Simulation summary

Within transition-state theory on ωB97M-V//r2SCAN+rVV10, the reaction Si(OH)(OtBu)3 → C12H27O4Si* + H* (by O-H scission, opening one of the surface's Si-O bonds; Si(OH)(OtBu)3 = tris(tert-butoxy)(hydroxy)silane) on a-SiO₂ with a surface OH coverage of 4.1 per nm² (1.45 nm² cell, gas at 10 Pa) (remark: r2SCAN+rVV10 missed its lab check on sticking probabilities; one patch of a glass that a learned potential made; the product can fall back, so it assumes a further step that takes 1 s; the slab has a lower form) is found to have a log₁₀ of the net reaction rate per surface site (s⁻¹) at 150 °C, side reactions ignored of -1.9, a log₁₀ of the net reaction rate per surface site (s⁻¹) at 250 °C, side reactions ignored of -1.3, a log₁₀ of the net reaction rate per surface site (s⁻¹) at 350 °C, side reactions ignored of -3.6 and a log₁₀ of the net reaction rate per surface site (s⁻¹) at 450 °C, side reactions ignored of -5.4. Within transition-state theory on rev-vdW-DF2//r2SCAN+rVV10, the reaction N-H* + RuCp2 → N-Ru(C5H5)* + CpH (RuCp2 = bis(cyclopentadienyl)ruthenium) at a full inhibitor layer of acetic acid (bound by AcOH + NH2* → C2H3O2* + NH3; 4.3 per nm²), less one molecule per cell, on a-Si₃N₄ with 4.3 NH₂/nm² and 4.3 NH/nm² (1.16 nm² cell, gas at 10 Pa) (remark: not checked against measurements; its edge-sharing tetrahedra may be unusually reactive; one patch of a glass that a learned potential made; the slab has a lower form; with estimated vibrations) is found to have a log₁₀ of the net reaction rate per surface site (s⁻¹) at 150 °C, side reactions ignored of -31.9, a log₁₀ of the net reaction rate per surface site (s⁻¹) at 250 °C, side reactions ignored of -25.9 and a log₁₀ of the net reaction rate per surface site (s⁻¹) at 350 °C, side reactions ignored of -21.8. Within transition-state theory on r2SCAN+rVV10, the reaction [C5H7O2]* + Ru(tmm)(CO)3 → [C5H7O2]Ru(tmm)(CO)2* + CO (Ru(tmm)(CO)3 = tricarbonyl(trimethylenemethane)ruthenium) at a full inhibitor layer of acetylacetone (enol) (bound by Hacac → C5H7O2* + ½ H2; 2.5 per nm²), less one molecule per cell, on bare Ru(0001) (1.57 nm² cell, gas at 10 Pa) (remark: not checked against measurements; from a constrained structure, not a true saddle; other bonds change too; the top may be a constrained point on the way into the layer; with estimated vibrations) is found to have a log₁₀ of the net reaction rate per surface site (s⁻¹) at 150 °C, side reactions ignored of -1.4, a log₁₀ of the net reaction rate per surface site (s⁻¹) at 250 °C, side reactions ignored of -1.3 and a log₁₀ of the net reaction rate per surface site (s⁻¹) at 350 °C, side reactions ignored of -1.2. Within transition-state theory on r2SCAN+rVV10, the reaction RuCp2 → C10H9Ru* + H* (by C-H scission; RuCp2 = bis(cyclopentadienyl)ruthenium) at a full inhibitor layer of 3-hexyne (bound by hexyne → C6H9* + ½ H2; 2.7 per nm²), less one molecule per cell, on bare copper(111) (1.48 nm² cell, gas at 10 Pa) (remark: not checked against measurements; an unconfirmed saddle; assumes that the H is carried off; the inhibitors move aside, over an unknown barrier; with estimated vibrations) is found to have a log₁₀ of the net reaction rate per surface site (s⁻¹) at 150 °C, side reactions ignored of -4.0, a log₁₀ of the net reaction rate per surface site (s⁻¹) at 250 °C, side reactions ignored of -3.2 and a log₁₀ of the net reaction rate per surface site (s⁻¹) at 350 °C, side reactions ignored of -2.6. The reaction C6H11* + H2 → C6H12 + H* at a full inhibitor layer of 3-hexyne (bound by hexyne + H* → C6H11*; 2.5 per nm²) on a-HfO₂ with a surface OH coverage of 6.7 per nm² (1.19 nm² cell, gas at 10 Pa) was studied in transition-state theory on optB88-vdW//r2SCAN+rVV10 (remark: r2SCAN+rVV10 missed its lab check on layers' densities and losses; a higher saddle may lie on the way; one patch of a glass that a learned potential made; with estimated vibrations), where its log₁₀ of the net reaction rate per surface site (s⁻¹) at 150 °C, side reactions ignored equals -32.2, its log₁₀ of the net reaction rate per surface site (s⁻¹) at 250 °C, side reactions ignored equals -25.4, its log₁₀ of the net reaction rate per surface site (s⁻¹) at 350 °C, side reactions ignored equals -20.9 and its log₁₀ of the net reaction rate per surface site (s⁻¹) at 450 °C, side reactions ignored equals -17.6. The reaction O-H* + EtI → O-C2H5* + HI (EtI = iodoethane) on a-Al₂O₃ with a surface OH coverage of 7.2 per nm² (1.11 nm² cell, gas at 10 Pa) was studied in transition-state theory on HSE06-D3(BJ)//r2SCAN+rVV10 (remark: r2SCAN+rVV10 missed its lab check on sticking probabilities; one patch of a glass that a learned potential made; other bonds change too; the slab has a lower form), where its log₁₀ of the net reaction rate per surface site (s⁻¹) at 150 °C, side reactions ignored equals -1.9, its log₁₀ of the net reaction rate per surface site (s⁻¹) at 250 °C, side reactions ignored equals -1.7, its log₁₀ of the net reaction rate per surface site (s⁻¹) at 350 °C, side reactions ignored equals -1.4 and its log₁₀ of the net reaction rate per surface site (s⁻¹) at 450 °C, side reactions ignored equals -1.3. Within transition-state theory on optB88-vdW//r2SCAN+rVV10, the reaction [C3H8N]* + Hf(NMe2)4 → NMe2* + [C3H8N]Hf(NMe2)3* (Hf(NMe2)4 = tetrakis(dimethylamido)hafnium) at a full inhibitor layer of trimethylamine (bound by NMe3 → C3H8N* + ½ H2; 3.4 per nm²) on bare tungsten(110) (1.48 nm² cell, gas at 10 Pa) (remark: not checked against measurements; a structure isn't fully relaxed; from a constrained structure, not a true saddle; the final products' energy is unknown; with estimated vibrations) is found to have a log₁₀ of the net reaction rate per surface site (s⁻¹) at 150 °C, side reactions ignored of -26.9, a log₁₀ of the net reaction rate per surface site (s⁻¹) at 250 °C, side reactions ignored of -23.1 and a log₁₀ of the net reaction rate per surface site (s⁻¹) at 350 °C, side reactions ignored of -20.4. The reaction RuCp2 → C10H9Ru* + H* (by C-H scission, with the H going to the surface's N; RuCp2 = bis(cyclopentadienyl)ruthenium) at a full inhibitor layer of acetic acid (bound by AcOH → C2H3O2* + ½ H2; 5.6 per nm²) on bare TiN(100) slab (1.78 nm² cell, gas at 10 Pa) was studied in transition-state theory on r2SCAN+rVV10 (remark: not checked against measurements; a higher saddle may lie on the way; a product has no bond to the surface, and might desorb; the product can fall back, so it assumes a further step that takes 1 s; with estimated vibrations), where its log₁₀ of the net reaction rate per surface site (s⁻¹) at 150 °C, side reactions ignored equals -40.8, its log₁₀ of the net reaction rate per surface site (s⁻¹) at 250 °C, side reactions ignored equals -35.3 and its log₁₀ of the net reaction rate per surface site (s⁻¹) at 350 °C, side reactions ignored equals -31.6.